Simulation summary

- bare (110)-oriented molybdenum surface, C atom (bonded to H and 2 C, and to Mo of the surface; C-C 1.47 Å, C-surface Mo 2.25 Å; one of 2 alike) of intact adsorbed (benzene)(1,3-cyclohexadiene)ruthenium, at a coverage of 0.89/nm²: RPBE ΔSCF on r²SCAN+rVV10 geometries (remark: not checked against measurements; partly dissociated, with a bond stretched by over 18%) core-level C 1s binding-energy shift (relative to C bonded to H, 2 C and Ru in gaseous Ru(C6H6)(chd), a mean over 6 such atoms, after adding the adsorbate-free surface's work function) -1.98 eV
- bare (111)-oriented copper surface, Cl atom (bonded to Al; Cl-Al 2.18 Å) of intact adsorbed Al2Cl6, at a coverage of 1.14/nm²: r²SCAN+rVV10 (remark: partly dissociated, with a bond stretched by over 18%; at best metastable, as a reacted form is lower) height relative to the topmost heavy atom of the surface before adsorption 2.8 Å
- rutile GeO2 (P42/mnm), F on O's site next to a vacancy of O, charge 0, spin 1/2, about C2v symmetry, nucleus: O with 3 Ge at 1.87 to 1.98 Å, 1.98 Å from the atom with the most spin, mean of 2 alike: HSE06 ¹⁷O Fermi contact term -16.7 MHz, anisotropic part b of the ¹⁷O hyperfine interaction (A∥ = a_iso + 2b) -1.89 MHz, electric quadrupole interaction constant eQV_zz/h of O-17 8.21 MHz, ηQ 0.16, Voronoi spin population of the atom 0.011 electrons, l = 0 projected spin population in the atom's PAW sphere 0.002 electrons
- hydroxylated m-ZrO₂(1̄11) slab with 4.5 bridge-bonded OH per nm² of surface, surface Zr atom (bonded to 6 O, and to O of the adsorbate; 1.5 Å below the adsorbate-free surface's top heavy atom; one of 2 alike) beside intact adsorbed Hf(OMe)4, at a coverage of 0.75/nm²: PBEsol ΔSCF on r²SCAN+rVV10 geometries (remark: its lab check passed, but had no case like this; a bond of the surface opens; less sure for a transition metal in a compound) Zr 3d5/2 core-level shift with respect to the substrate line 0.00 eV
- tetragonal P42/nmc HfO₂ with Y and W substituting 12.5% and 6.25% of the cations, respectively, fully relaxed, single Hf₂₆Y₄W₂O₆₄ SQS: r²SCAN+rVV10 (remark: not checked against measurements; the tetragonal cell is distorted, and is tetragonal only on average) direction-averaged optical permittivity 4.76
- GeSe₂ (amorphous), reaction Ge-Se + H2S → Ge-SH + H-Se of one molecule with one Ge-Se bond, encounter complex before reaction at one typical 2.36 Å bond, first shell of attacked Ge: 4 Se, of departing Se: 2 Ge, angle at Se 102°: r²SCAN+rVV10 (remark: a learned potential made the glass) r(Ge_attacked–Se_leaving) 2.37 Å, interatomic distance from the attacked Ge center to the S of the reacting molecule 3.28 Å, interatomic distance between the reacting molecule's S and the migrating H 1.35 Å, d(Se_leaving–H_transferred) 4.02 Å
- RuO₄-adsorbed slab of hydroxylated β-Ga₂O₃(010) with 5.8 terminal OH and 5.8 bridging OH per nm², molecularly adsorbed at 0.73 per nm²: r²SCAN+rVV10 surface deformation energy 0.18 eV, adsorbate preparation energy 0.22 eV, E_int between the deformed adsorbate and surface -1.18 eV, non-local dispersion part of the adsorption energy -0.34 eV, adsorption-induced change in zero-point energy 0.03 eV, highest adsorbate harmonic frequency 977 cm^-1
- CH₂-bridged OSG (SiCOH) with CH₂ at 25% of the bridging sites (modeled as Si₃₂C₁₆O₄₈H₃₂), reaction Si-C + CH3OH → Si-OCH3 + H-C of one molecule with one Si-C bond, for one 1.84 Å Si–C bond selected for low product energy, attacked Si coordinated by 3 O and 1 C, leaving C by 2 H and 2 Si, at 106°, 111° and 117° to the breaking bond: transition-state theory on r²SCAN+rVV10 (remark: not checked against measurements; the glass is a bond-switching model; may be several orders of magnitude too high; no tunnelling or back reaction) log₁₀ of the elementary-step rate constant in s⁻¹ once the molecule has reached the bond, at 25 °C -25.5, decadic logarithm of the rate in s⁻¹, normalised per bond, with the dissolved molecules in equilibrium with 1 bar of gas at 25 °C -25.5
- amorphous Al₂O₃ bearing 7.2 OH groups per square nanometer, surface O atom (bonded to 2 Al; 4.8 Å below the adsorbate-free surface's top heavy atom) beside the adsorbed product of the step O-H* + InMe3 → O-InMe2* + CH4, at a coverage of 0.90/nm²: HSE06 ΔSCF on r²SCAN+rVV10 geometries (remark: its lab check passed, but had no case like this; one small patch, and a learned potential made the glass; the surface is metastable, as it has a lower form; the product may have lower forms) O 1s core ionization energy (relative to the vacuum level of the surface with no adsorbate, calibrated using one experimental peak) 534.64 eV, O 1s core-level shift with respect to the substrate line -1.35 eV
- a shorted capacitor of wurtzite Al0.67Sc0.33N (0001) between Mo(110) electrodes, 8 cation planes thick, ordered alloy with zigzag chains of the rarer cation, bcc Mo strained to fit the film, abrupt single-domain model, with Al in place of the metal of the electrode's first plane at its top interface, polarized away from the top interface, planes counted from the interface that the polarization points away from: r²SCAN+rVV10 (remark: not checked against measurements; an electrode reconstructed) DOS at the Fermi level in cation layer 7 0.010 per eV per cation, DOS at the Fermi level in cation layer 8 0.047 per eV per cation
- freestanding (1̄11)-oriented monoclinic Hf₀.₅Zr₀.₅O₂ (P21/c) thin film with a thickness of 6 cation layers, Hf and Zr in alternate planes, bare, 1 Ba on Hf sites and 1 O vacancy per 44 Å² cell, dopants in the second cation layer: r²SCAN+rVV10 (remark: not checked against measurements) ΔE_sol per Ba, B1 BaO → m-HfO₂ 1.592 eV per Ba, change in vacuum-level offset upon doping (face nearer the dopants minus far face) -0.61 eV
- initially bare amorphous HfO2, then modified (O replaced by 2 F: 7.5 per nm²), recoil ejection of HfF from the surface, kick along the outward normal to the group HfF as a whole, which has 1 Hf-O and 5 Hf-F bonds to the surface and whose Hf lies 2.21 Å below the highest atom, 1.19 nm² cell at 0 K: r²SCAN+rVV10 on r²SCAN geometries (remark: not checked against measurements; a learned potential made the glass) neutral HfF removal energy at frozen geometry 22.18 eV
- decomposition of adsorbed SiClI₃ to adsorbed SiI₃ and adsorbed Cl on the silicon-terminated (101̄1) face of hexagonal MoSi₂: harmonic transition-state theory on RPBE//rev-vdW-DF2 (remark: the surface itself rearranges; an adsorbate has partly split) log₁₀(k_−1/s⁻¹), reverse step, per site with θ = 1 for each reacting adsorbate, T = 300 °C -1.2
- Y on Ta's site in amorphous Ta75Si25, mean over sites: PBEsol on r²SCAN geometries (remark: not checked against measurements; a learned potential made the glass) substitution energy relative to bulk Y and bulk Ta 1.71 eV
- amorphous InGaO_x (In/Ga = 1/5), O atom (neighbours Ga at 1.84 Å (which has 4 O), Ga at 1.88 Å (4 O), In at 2.26 Å (6 O); 3.8 Å from the defect) at an O vacancy holding one H (charge +1; as H on metal; the missing O was bonded to 3 Ga; nearest metals Ga at 1.5 Å, Ga at 1.9 Å, Ga at 3.4 Å, Ga at 3.6 Å and Ga at 3.6 Å): HSE06 on r²SCAN geometries (remark: such values missed their lab check; a learned potential made the glass; includes a lasting rearrangement of the glass; the sign means little, as η is near 1) ¹⁷O quadrupole coupling constant (C_Q) 4.21 MHz, asymmetry parameter η of the electric field gradient tensor 0.94
- gas-phase protolysis Mo((CH3)3CN)2Cl2 + CH3OH → Mo((CH3)3CN)2(CH3O)Cl + HCl: transition-state theory with Eckart tunneling on r²SCAN-D4//ωB97X-D3(BJ) (remark: the same calculation in ωB97M-V missed its lab check on rates) base-10 logarithm of the limiting high-pressure rate constant k∞ in cm³ molecule⁻¹ s⁻¹ at 100 °C -17.8, base-10 logarithm of the limiting high-pressure rate constant k∞ in cm³ molecule⁻¹ s⁻¹ at 200 °C -17.1, base-10 logarithm of the limiting high-pressure rate constant k∞ in cm³ molecule⁻¹ s⁻¹ at 300 °C -16.7, base-10 logarithm of the limiting high-pressure rate constant k∞ in cm³ molecule⁻¹ s⁻¹ at 400 °C -16.3